DFT results

We ran r2SCAN+rVV10 on LaSbTe [Pnma, no. 62] and found that its volume is 31 Å³/atom.